Calculations on the reaction Mo(CH2CHCHCH)* → Mo* + CH2CHCHCH* on Mo(110) with r²SCAN+rVV10//rev-vdW-DF2 (remark: this method puts whole depositions too far uphill) yield a Δ_rE for separately adsorbed species of -0.07 eV.

Calculations on a periodic (001) heterostructure of rutile-structured TiO₂ and SnO₂ (1 and 3 cation planes in turn, stress-free, space group Cmmm, the ideal rutile cell's axes a ≤ b, single domain at 0 K and fixed strain) with PBEsol (remark: the same calculation in r2SCAN+rVV10 missed its lab check; undoped rutile TiO2 comes out much too soft) yield an ε_r (E ⊥ layers, between ±1 MV/cm) of 19.9, a ΔP_⊥ at an out-of-plane field of 1 MV/cm of 1.67 μC/cm2 and a W_st (1 MV/cm, E ⊥ layers) of 0.84 J/cm³.